{"formula": "potassium cadmium telluride K2CdTe2", "sg": "Ibam", "xc": "CAM-B3LYP", "calculated minimum direct band gap [eV]": 5.066}